Simulation summary

When BaCaHf2O6 (P4/mmm) (on the lattice of BaCaTi2O6) is calculated with DFT-r2SCAN, the electron band mass is 0.45 m0.